DFT results

| compound | theory | shortest interfacial C–Ru bond, adsorbate C to surface Ru [Å] | shortest interfacial O–Ru bond, adsorbate O to surface Ru [Å] | longest intra-adsorbate C-H bond length [Å] | C–C bond distance in the adsorbate [Å] | longest intra-adsorbate C-O bond length [Å] |
|---|---|---|---|---|---|---|
| CH2C(O)O(ads) on Ru(10-11) | rev-vdW-DF2 | 2.19 | 2.06 | 1.11 | 1.45 | 1.36 |